DFT results

hexacelsian (BaAl2Si2O8) in P-3, #147 by MS2 (remark: doubtful: it includes the strain energy of another functional's geometry) → formation energy from the elements -3.19 eV/atom [expt.: BaAl2Si2O8 (phase not stated): formation enthalpy = -4222.1 kJ/mol, or -3.3661 eV/atom (298 K)]